Simulation summary

When NaAcPb2S4 (space group F222) is calculated with hybrid DFT (HSE06), the crystallographic density Dx is 6.170 g/cm^3 and the mean NN distance is 2.963 Å.

We ran hybrid DFT (HSE06) on Hf2N2Se (space group Immm) and found that its crystallographic density Dx is 8.923 g/cm^3, its mean NN distance is 2.243 Å, its lattice parameter a is 3.559 Å, its lattice parameter b is 4.095 Å, its c is 11.85 Å and its minimum distance from Hf to any other atom is 2.114 Å.

When rhombohedral Ti₂ScNaO₆ (space group R3) is calculated with DFT-PBEsol, the crystallographic density Dx is 3.976 g/cm^3, the mean NN distance is 1.927 Å, the lattice parameter a is 5.242 Å, the c is 13.67 Å and the average nearest-neighbor distance at the 6-coordinate Ti site is 1.982 Å.

We ran DFT (r2SCAN) on HfRuGe (space group Pnma) and found that its crystallographic density Dx is 11.87 g/cm^3, its mean NN distance is 2.591 Å, its lattice parameter a is 6.434 Å, its lattice parameter b is 4.140 Å, its c is 7.401 Å and its minimum distance from Ru to any other atom is 2.472 Å.

When trigonal GaAuSTe (space group P3m1) is calculated with r2SCAN+D3(BJ), the crystallographic density Dx is 6.944 g/cm^3, the mean NN distance is 2.476 Å, the lattice parameter a is 4.008 Å, the c is 14.65 Å and the average nearest-neighbor distance at the 4-coordinate Au site is 2.489 Å.

When tetragonal Ga₅NiLu (space group P4/mmm) is calculated with DFT-PBEsol, the crystallographic density Dx is 8.455 g/cm^3, the mean NN distance is 2.577 Å, the lattice parameter a is 4.163 Å, the c is 6.598 Å and the average nearest-neighbor distance at the 14-coordinate Lu site is 2.963 Å.

We ran DFT (r2SCAN) on Au3Cu4Si (space group P4/mmm) (at 9 GPa) and found that its crystallographic density Dx is 13.56 g/cm^3 and its mean NN distance is 2.586 Å.

We ran DFT-PBEsol on orthorhombic Y₂MgSe₄ (space group Fmm2) (remark: doubtful: a label or description may not fit the structure that was computed) and found that its crystallographic density Dx is 4.851 g/cm^3 and its mean NN distance is 2.729 Å.

We ran r2SCAN+rVV10 on monoclinic IrSb₃Se₃S₅ (space group Cm) and found that its crystallographic density Dx is 5.649 g/cm^3, its mean NN distance is 2.517 Å, its lattice parameter a is 12.57 Å, its lattice parameter b is 7.384 Å, its c is 7.344 Å and its conventional unit-cell parameter β is 124.6 °.

We ran DFT (r2SCAN) on orthorhombic Cu₂TlCsF₄ (space group I222) and found that its crystallographic density Dx is 5.638 g/cm^3, its mean NN distance is 2.083 Å, its lattice parameter a is 6.237 Å, its lattice parameter b is 6.761 Å, its c is 7.549 Å and its mean first-shell distance at the F site is 1.824 Å.

When tetragonal Al₄Ni (space group I4/m) is calculated with DFT-PBEsol, the crystallographic density Dx is 3.859 g/cm^3, the mean NN distance is 2.672 Å, the lattice parameter a is 6.112 Å, the c is 3.838 Å and the average nearest-neighbor distance at the 12-coordinate Ni site is 2.713 Å.

When orthorhombic GaNiPt₄ (space group Cmmm) (ferromagnetic (001) planes stacked antiferromagnetically) is calculated with DFT-PBEsol, the crystallographic density Dx is 17.97 g/cm^3 and the mean NN distance is 2.615 Å.

When monoclinic C₇H₄Cl₂O (space group P2₁) (P = 4 GPa) is calculated with r2SCAN+D3(BJ), the crystallographic density Dx is 2.055 g/cm^3, the mean NN distance is 1.247 Å, the minimum first-shell coordination distance d_min of Cl is 1.707 Å, the longest Cl–X distance (X = first-shell neighbor) is 1.711 Å and the change in cell volume is -17.46 %.

When rhombohedral TlWF₆ (space group R3̄) is calculated with DFT-PBEsol, the crystallographic density Dx is 4.262 g/cm^3, the mean NN distance is 2.010 Å, the lattice parameter a is 6.471 Å and the average nearest-neighbor distance at the 6-coordinate W site is 1.898 Å.

When Sc2Rh4Au2B (space group I4/mmm) is calculated with DFT (r2SCAN), the crystallographic density Dx is 11.25 g/cm^3, the mean NN distance is 2.254 Å, the lattice parameter a is 5.783 Å, the c is 8.002 Å and the mean first-shell distance at the Au site is 2.139 Å.

When Sn2HgC3N6 (space group C2/m) is calculated with DFT (r2SCAN), the crystallographic density Dx is 4.517 g/cm^3, the mean NN distance is 1.464 Å, the lattice parameter a is 6.407 Å, the lattice parameter b is 13.02 Å, the c is 5.547 Å and the conventional unit-cell parameter β is 117.5 °.